Calculated properties

[HSE06 hybrid DFT] HfTa2TiO8 (space group Cm): DOS within ~0.4 eV of EF = 0.079 states/eV per atom
[r2SCAN meta-GGA] ε-FeSi-type NiSi, point defect Ga_Si, 6.25% Ga doping: DOS within ~0.4 eV of EF = 0.309 states/eV per atom
[r2SCAN+rVV10] Ca6FeN5 (space group P63/mcm), neutral Fe-on-Ca antisite, 24-atom cell (remark: doubtful: the cells may differ in a second way, such as a distortion that only some of them made, so their differences needn't come from the stated change): DOS within ~0.4 eV of EF = 0.156 states/eV per atom
[DFT (PBEsol)] La2Au4InGa3 (space group P-4m2): DOS within ~0.4 eV of EF = 0.531 states/eV per atom
[OFR2] 4Ha-TaSe2: DOS within ~0.4 eV of EF = 0.663 states/eV per atom
[TM] MgPd7As2Te2 (space group I4/mmm), Si substituting for As, 1 in 4: DOS within ~0.4 eV of EF = 0.423 states/eV per atom
[OFR2] IrPt2Al3 (space group Fmmm), Ge substituting for Al (next to 4 Al, 2 Ir and 6 Pt), 1 in 12: DOS within ~0.4 eV of EF = 0.253 states/eV per atom
[r2SCAN+SOC] MgTi3C (space group Pm-3m), point defect Cu_Mg, 1/7 substitution: DOS within ~0.4 eV of EF = 0.584 states/eV per atom
[DFT-LDA] Sn8Ge7Si (space group P1), Al substituting for Sn (site 3 of 8), 1 in 16: DOS within ~0.4 eV of EF = 0.129 states/eV per atom
[r2SCAN meta-GGA] Ag4Cu3 (space group R-3m), neutral point defect V_Ag (next to 12 Ag), 28-atom supercell: DOS within ~0.4 eV of EF = 0.266 states/eV per atom
[r2SCAN+D3(BJ)] HfSn2S2Te3Se (space group P1) (remark: doubtful: it relaxed to a cell whose proportions differ from the given one's by over 8%): DOS within ~0.4 eV of EF = 0.257 states/eV per atom, shear modulus (VRH average) = 11.59 GPa, Hill-averaged Young's modulus = 29.90 GPa, highest Gamma-point phonon wavenumber of the calculated cell = 294.8 cm⁻¹, νH = 0.289
[WC] Ag5In3 (space group P3m1), neutral point defect V_Ag (site 1 of 5), 32-atom supercell: DOS within ~0.4 eV of EF = 0.327 states/eV per atom